{"formula": "4H-SiC", "sg": "P6₃mc, #186", "case": "defect pair of an interstitial hydrogen atom and a chlorine substitutional on carbon, 4H polytype, charge -1, spin 1/2, on the hexagonal site of C, about C1 symmetry, nucleus: H with 1 Si at 1.49 Å, part of the defect, 5.26 Å from the atom with the most spin", "xc": "DFT-HSE06", "isotropic component of the ¹H hyperfine tensor [MHz]": -0.22, "T(¹H) (A∥ = A_iso + 2T) [MHz]": 0.28, "Voronoi atomic spin population ρ [electrons]": 0.000}
{"formula": "V_O in a-Ga-Zn-O (Ga:Zn = 1:1)", "case": "162-atom cell, configuration 2", "xc": "HSE06 (relaxed in HSE06)", "remark": "a learned potential made the glass; not checked against measurements; the RPA puts such levels lower in energy", "energy separation EC − ET for the +2/0 transition between the lowest-energy sites of the two charge states [eV]": -0.15}